DFT results

Within r²SCAN+SOC, K2PtSeS (C2/c) (remark: doubtful) is found to have a hole effective mass (harmonic mean over directions) of 1.611 m₀.

Ga5P4As (R3m) was studied in r²SCAN+SOC, where its hole effective mass (harmonic mean over directions) equals 0.231 m₀.

Within LDA, LaBiGa2O6 (R3) is found to have a hole effective mass (harmonic mean over directions) of 1.546 m₀.

Within rVV10, Sr3CaCl8 (Pm-3m) is found to have a hole effective mass (harmonic mean over directions) of 1.030 m₀, a Voigt–Reuss–Hill shear modulus of 14.07 GPa, a VRH Young's modulus of 37.82 GPa, a Γ-point frequency of the computational cell's topmost phonon branch of 219.7 cm⁻¹, a mixing enthalpy with respect to Fm-3m SrCl2 and Fm-3m CaCl2 of 4.904 meV atom⁻¹ and a ν (Hill average) of 0.344.

ordered AlP0.25As0.75 (Pmm2) was studied in HLE17 (remark: doubtful), where its hole effective mass (harmonic mean over directions) equals 0.320 m₀.

Within LDA, HgCd3SSe3 (Cm) (remark: doubtful: the gap is so narrow that the bands may be inverted) is found to have a hole effective mass (harmonic mean over directions) of 0.072 m₀.

Ba3CdO4 (Cmmm) was studied in r²SCAN+D3(BJ) (remark: doubtful), where its hole effective mass (harmonic mean over directions) equals 0.887 m₀.

CdZn3Se2Te2 (Pm) was studied in r2SCAN, where its hole effective mass (harmonic mean over directions) equals 0.244 m₀.

HgHfO3 (R-3c) was studied in rev-vdW-DF2, where its hole effective mass (harmonic mean over directions) equals 3.342 m₀.

CsKPt3Se4 (Fmm2) was studied in PBEsol, where its hole effective mass (harmonic mean over directions) equals 0.725 m₀, its Voigt–Reuss–Hill shear modulus equals 6.82 GPa, its VRH Young's modulus equals 18.18 GPa, its Γ-point frequency of the computational cell's topmost phonon branch equals 237.3 cm⁻¹, its mixing enthalpy with respect to Fmmm K2Pt3Se4 and Fmmm Cs2Pt3Se4 equals 4.479 meV atom⁻¹ and its ν (Hill average) equals 0.332.

KNaTa2O6 (Fm-3m) was studied in PBEsol (remark: doubtful), where its hole effective mass (harmonic mean over directions) equals 1.526 m₀.

Within PBEsol+U, FrAgO2 (Cmcm) (remark: doubtful) is found to have a hole effective mass (harmonic mean over directions) of 2.556 m₀.

Within LDA, YGaOSe2 (P4/nmm) is found to have a hole effective mass (harmonic mean over directions) of 0.412 m₀.

Within r2SCAN, Ag2Al2S3Te (C2) (remark: doubtful) is found to have a hole effective mass (harmonic mean over directions) of 1.369 m₀.

KBiHf2O6 (P4mm) was studied in PBEsol (remark: doubtful), where its hole effective mass (harmonic mean over directions) equals 1.970 m₀.

Within LDA, RbScTe2 (P-3m1) is found to have a hole effective mass (harmonic mean over directions) of 0.248 m₀, a Voigt–Reuss–Hill shear modulus of 20.07 GPa, a VRH Young's modulus of 50.57 GPa, an elastic modulus C11 of 60.40 GPa and an elastic modulus C12 of 21.55 GPa.

Ba3Y4O9 (R-3) was studied in r²SCAN+rVV10, where its hole effective mass (harmonic mean over directions) equals 1.278 m₀.

Within PBEsol, RbGaPH (P3m1) is found to have a hole effective mass (harmonic mean over directions) of 0.580 m₀, a Voigt–Reuss–Hill shear modulus of 25.66 GPa, a VRH Young's modulus of 63.15 GPa, an elastic modulus C11 of 98.54 GPa and an elastic modulus C12 of 26.13 GPa.

Within HISS, Rb3NaLiI5 (Imm2) (remark: doubtful) is found to have a hole effective mass (harmonic mean over directions) of 1.668 m₀.

Cd4MgSe4Te (Imm2) was studied in LDA, where its hole effective mass (harmonic mean over directions) equals 0.182 m₀.

Cs2SrPbCl6 (Fm-3m) was studied in TASK, where its hole effective mass (harmonic mean over directions) equals 0.975 m₀.

Cd3SSeTe (Imm2) was studied in mTASK, where its hole effective mass (harmonic mean over directions) equals 0.359 m₀.

Rb2AlGaSiGe (Cm) was studied in HSE06, where its hole effective mass (harmonic mean over directions) equals 0.145 m₀ and its mixing enthalpy with respect to P-6m2 Rb2Ga2SiGe and P-6m2 Rb2Al2SiGe equals 1.684 meV atom⁻¹.

Within r2SCAN, RbCuS (I4/mmm) is found to have a hole effective mass (harmonic mean over directions) of 1.593 m₀.

Cs3Au2I (Immm) was studied in TASK (remark: doubtful), where its hole effective mass (harmonic mean over directions) equals 1.921 m₀.

KZrPO5 (C2/c) was studied in LDA (remark: doubtful), where its hole effective mass (harmonic mean over directions) equals 0.863 m₀.

Within r2SCAN, Be2Cd2HgSe5 (R3m) is found to have a hole effective mass (harmonic mean over directions) of 0.268 m₀.

Within r²SCAN+D3(BJ), ordered Al0.25Ga0.75Se2 (P1) is found to have a hole effective mass (harmonic mean over directions) of 2.171 m₀, a Γ-point frequency of the computational cell's topmost phonon branch of 423.4 cm⁻¹ and a mixing enthalpy with respect to P-1 GaSe2 and P-1 AlSe2 of 1.123 meV atom⁻¹.

GaTaO4 (Cmmm) was studied in PBEsol, where its hole effective mass (harmonic mean over directions) equals 1.749 m₀, its Voigt–Reuss–Hill shear modulus equals 100.7 GPa, its VRH Young's modulus equals 259.9 GPa, its ν (Hill average) equals 0.290 and its longitudinal sound velocity vl (polycrystalline) equals 6.541 km s⁻¹.

Within r2SCAN, Na2Ag2Br3I (C2) is found to have a hole effective mass (harmonic mean over directions) of 1.538 m₀, a Γ-point frequency of the computational cell's topmost phonon branch of 181.0 cm⁻¹ and a mixing enthalpy with respect to I-42m Ag4Br3I and I-42m Na4Br3I of 0.438 meV atom⁻¹.

Within LMBJ, Cs2CaSe2 (Ibam) is found to have a hole effective mass (harmonic mean over directions) of 1.536 m₀.

B5P3AsSb (R3m) was studied in r²SCAN+rVV10, where its hole effective mass (harmonic mean over directions) equals 0.318 m₀.